{"compound": "Pb3ZrTi2O9", "space_group": "Pmm2, orthorhombic", "system": "Zr_Ti, Δμ at the growth limit of lowest defect ΔHf", "method": "r2SCAN with HSE06 band edges", "defect formation energy with EF halfway between the VBM and CBM [eV]": 0.15}
{"compound": "Gd1.5Bi0.5Sn2O7", "space_group": "Fd-3m, cubic", "system": "random solid solution", "method": "r2SCAN meta-GGA", "remark": "The cell didn't keep the structure that is given, since the atoms of one kind of site moved 0.09 Å together, so its values are those of a distorted form", "average magnitude of the local Gd spin moment (atomic spheres) [μ_B]": 6.85}